| formula | symmetry | theory | remark | result |
|---|---|---|---|---|
| Y₂PtGe₂ | C2/m | r²SCAN | - | elastic modulus c46 6.9 GPa |
| Na₃LiZr₂Se₆ | C2/m | r²SCAN | - | elastic modulus c44 25.5 GPa; elastic modulus c55 25.3 GPa; elastic modulus c66 28.7 GPa; elastic modulus c15 -3.9 GPa; elastic modulus c25 4.9 GPa; elastic modulus c35 0.6 GPa |
| NaSrSb | P-62m | r2SCAN+rVV10 | - | elastic modulus c11 59.4 GPa; elastic modulus c12 14.9 GPa; elastic modulus c13 18.8 GPa; elastic modulus c33 71.8 GPa; elastic modulus c44 28.1 GPa |
| TiNb₂Ge | Cmcm | r²SCAN | - | elastic modulus c11 203 GPa; elastic modulus c12 85.3 GPa; elastic modulus c13 149 GPa; elastic modulus c22 306 GPa; elastic modulus c23 104 GPa; elastic modulus c33 223 GPa |
| Na₄CaSi₂Se₆ | C2 | r²SCAN | - | elastic modulus c11 60.8 GPa; elastic modulus c12 14.3 GPa; elastic modulus c13 16.9 GPa; elastic modulus c22 53.9 GPa; elastic modulus c23 12.5 GPa; elastic modulus c33 49.5 GPa |
| Y2Rh3Sn5 | Cmc21 | r²SCAN | - | elastic modulus c11 180 GPa; elastic modulus c12 82.2 GPa; elastic modulus c13 93.7 GPa; elastic modulus c22 172 GPa; elastic modulus c23 65.6 GPa; elastic modulus c33 158 GPa |
| La₃NiSiS₇ | P1 | r²SCAN | - | elastic modulus c45 -3.0 GPa; elastic modulus c46 2.1 GPa; elastic modulus c56 1.6 GPa |
| Y₂Cu₂O₅ | Pnma | r²SCAN | - | elastic modulus c11 172 GPa; elastic modulus c12 83.7 GPa; elastic modulus c13 63.8 GPa; elastic modulus c22 277 GPa; elastic modulus c23 91.3 GPa; elastic modulus c33 174 GPa |
| CuMg5O6 | C2/m | r²SCAN | - | elastic modulus c44 92.4 GPa; elastic modulus c55 105 GPa; elastic modulus c66 113 GPa; elastic modulus c15 40.9 GPa; elastic modulus c25 -16.8 GPa; elastic modulus c35 24.4 GPa |
| Zr4C3 | C2/m | r²SCAN | - | elastic modulus c46 -6.0 GPa |
| LiSrB₃S₆ | Cc | r²SCAN | - | elastic modulus c11 62.3 GPa; elastic modulus c12 22.9 GPa; elastic modulus c13 16.3 GPa; elastic modulus c22 54.4 GPa; elastic modulus c23 15.6 GPa; elastic modulus c33 27.2 GPa |
| BaSrPd2As4 | Amm2 | r²SCAN | - | elastic modulus c44 38.3 GPa; elastic modulus c55 19.7 GPa; elastic modulus c66 21.3 GPa |
| CoF₃ | C2 | r2SCAN+U | - | elastic modulus c44 47.3 GPa; elastic modulus c55 41.9 GPa; elastic modulus c66 29.7 GPa; elastic modulus c15 16.6 GPa; elastic modulus c25 -24.7 GPa; elastic modulus c35 -6.9 GPa |
| NaAlSi | P4/nmm | r²SCAN | - | elastic modulus c11 102 GPa; elastic modulus c12 29.3 GPa; elastic modulus c13 19.4 GPa; elastic modulus c33 68.8 GPa; elastic modulus c44 25.0 GPa; elastic modulus c66 23.8 GPa |
| MgZrPdAu | F-43m | r²SCAN | - | elastic modulus c11 162 GPa; elastic modulus c12 114 GPa; elastic modulus c44 37.4 GPa |
| HgV₂(P₂O₇)₂ | P-1 | r2SCAN+U | - | elastic modulus c44 66.2 GPa; elastic modulus c55 55.4 GPa; elastic modulus c66 27.3 GPa; elastic modulus c14 12.7 GPa; elastic modulus c15 14.7 GPa; elastic modulus c16 -21.8 GPa |
| RbSbBrF3 | P-1 | r²SCAN | - | elastic modulus c24 -0.3 GPa; elastic modulus c25 -0.9 GPa; elastic modulus c26 -0.4 GPa; elastic modulus c34 -3.1 GPa; elastic modulus c35 -2.2 GPa; elastic modulus c36 -0.7 GPa |
| InSiP₃ | Pnma | r²SCAN | - | elastic modulus c11 160 GPa; elastic modulus c12 44.8 GPa; elastic modulus c13 50.9 GPa; elastic modulus c22 183 GPa; elastic modulus c23 36.1 GPa; elastic modulus c33 99.9 GPa |
| Y₃RuZn₂ | Cmmm | r²SCAN | - | elastic modulus c44 41.5 GPa; elastic modulus c55 42.2 GPa; elastic modulus c66 33.3 GPa |
| ordered SnTe₀.₂₅Se₀.₇₅ | Pm | r2SCAN+rVV10 | - | elastic modulus c46 0.7 GPa |
| Pd₅BiSb | P4/mmm | r²SCAN | elastically unstable | elastic modulus c11 158 GPa; elastic modulus c12 113 GPa; elastic modulus c13 129 GPa; elastic modulus c33 156 GPa; elastic modulus c44 39.8 GPa; elastic modulus c66 -8.7 GPa |
| HfZr₂PdCu₂Al₃ | Amm2 | r²SCAN | - | elastic modulus c44 72.6 GPa; elastic modulus c55 103 GPa; elastic modulus c66 105 GPa |
| YbCoGe₂ | Cmcm | r²SCAN | - | elastic modulus c11 144 GPa; elastic modulus c12 66.9 GPa; elastic modulus c13 57.2 GPa; elastic modulus c22 171 GPa; elastic modulus c23 100 GPa; elastic modulus c33 153 GPa |
| La6As5Se | C2/m | r2SCAN+rVV10 | - | elastic modulus c46 20.2 GPa |
| Cs₃Sb₂(NO₃)₃F₆ | C2/c | r²SCAN | - | elastic modulus c46 1.9 GPa |
| LaMoBO₆ | P2₁ | r²SCAN | - | elastic modulus c46 3.8 GPa |
| NiSeO₃ | Pnma | r2SCAN+U | - | elastic modulus c44 88.4 GPa; elastic modulus c55 65.5 GPa; elastic modulus c66 59.5 GPa |
| Mn₄Rh₂As₃ | Amm2 | r²SCAN | - | elastic modulus c44 42.4 GPa; elastic modulus c55 41.1 GPa; elastic modulus c66 46.7 GPa |
| Ca₅Sb₃F | I4/mcm | r2SCAN+rVV10 | - | elastic modulus c11 80.3 GPa; elastic modulus c12 21.6 GPa; elastic modulus c13 29.4 GPa; elastic modulus c33 74.4 GPa; elastic modulus c44 30.3 GPa; elastic modulus c66 38.6 GPa |
| Mg₂TaPt₃Sb₃ | Cc | r²SCAN | - | elastic modulus c44 50.4 GPa; elastic modulus c55 50.5 GPa; elastic modulus c66 58.1 GPa; elastic modulus c15 9.4 GPa; elastic modulus c25 -8.7 GPa; elastic modulus c35 -1.7 GPa |
| cotunnite-type MnF2 | Pnma | r2SCAN+U | - | elastic modulus c11 177 GPa; elastic modulus c12 78.7 GPa; elastic modulus c13 81.1 GPa; elastic modulus c22 121 GPa; elastic modulus c23 44.0 GPa; elastic modulus c33 108 GPa |
| Pr₂Fe₂O₃Se₂ | I4/mmm | r²SCAN | - | elastic modulus c11 191 GPa; elastic modulus c12 82.0 GPa; elastic modulus c13 56.3 GPa; elastic modulus c33 93.3 GPa; elastic modulus c44 41.7 GPa; elastic modulus c66 65.3 GPa |